HSE06 + one-dimensional multiphonon theory predicts that Cu<sub>Hf</sub> in monoclinic hafnium(IV) oxide (P2<sub>1</sub>/c) (net spin 1 μB at charge 0 and 2 μB at charge -1, in a metastable form at charge -1) (remark: the same atoms are lower as another defect; the host also self-traps holes; near or past the s-wave limit, so it only shows fast capture; such values missed their lab check badly, and real capture can be far faster) has a direct multiphonon hole capture cross-section at 300 K, charge state -1 of 1.6e-14 cm², a direct multiphonon hole capture cross-section at 150 K, charge state -1 of 3.1e-14 cm², a direct multiphonon hole capture cross-section at 450 K, charge state -1 of 1e-14 cm², a nonradiative hole capture coefficient at 300 K, direct multiphonon emission, for a centre initially in charge state -1 of 1e-07 cm³/s and an activation energy of the hole capture cross section near 300 K for charge state -1 of -0.03 eV.
DD-r2SCAN + one-dimensional multiphonon theory with HSE06 coupling gives Ir<sub>Ga</sub> in indium gallium zinc oxide (P2/m) (with its cations ordered, net spin 1 μB at charge +1 and 2 μB at charge 0) (remark: a lower electronic state was found; from an extrapolated curve; such values missed their lab check badly, and real capture can be far faster) an electron capture cross-section σ<sub>n</sub> at 300 K via direct multiphonon emission, defect charge q = +1 before capture of 7.5e-14 cm².
r2SCAN + one-dimensional multiphonon theory with HSE06 coupling gives Os<sub>Ga</sub> in wurtzite gallium mononitride (P6<sub>3</sub>mc) (net spin 1 μB at charge +2 and 0 μB at charge +1) (remark: from an extrapolated curve; other routes probably dominate; such values missed their lab check badly, and real capture can be far faster) a direct multiphonon hole capture cross-section at 300 K, charge state +1 of 6.7e-21 cm².
r2SCAN + one-dimensional multiphonon theory with HSE06 coupling predicts that Pt<sub>Si</sub> in beta-trisilicon tetranitride (net spin 0 μB at charge 0 and 1 μB at charge -1) (remark: a lower electronic state was found; other routes probably dominate; depends on where the coupling is taken; such values missed their lab check badly, and real capture can be far faster) has a direct multiphonon hole capture cross-section at 300 K, charge state -1 of 3.3e-15 cm².
HSE06 + one-dimensional multiphonon theory predicts that Cl on C's site next to a vacancy of C in 4H-SiC (P63mc) (on the quasi-cubic site of C and the quasi-cubic site of C, net spin 0 μB at charge +3 and 1 μB at charge +2, in a metastable form at charge +3) (remark: the repulsion is overstated; such values missed their lab check badly, and real capture can be far faster) has a direct multiphonon hole capture cross-section at 300 K, charge state +2 of 1.7e-20 cm², a direct multiphonon hole capture cross-section at 150 K, charge state +2 of 4.6e-22 cm², a direct multiphonon hole capture cross-section at 450 K, charge state +2 of 1e-19 cm², a nonradiative hole capture coefficient at 300 K, direct multiphonon emission, for a centre initially in charge state +2 of 1.5e-13 cm³/s and an activation energy of the hole capture cross section near 300 K for charge state +2 of 0.12 eV.
r2SCAN + one-dimensional multiphonon theory with HSE06 coupling predicts that the H<sub>i</sub>–Pd<sub>Si</sub> pair in diamond cubic elemental silicon (Fd-3m) (net spin 0 μB at charge +1 and 1 μB at charge 0) (remark: the carrier changes its orbital on the way; such values missed their lab check badly, and real capture can be far faster) has a direct multiphonon hole capture cross-section at 300 K, charge state 0 of 1.2e-15 cm².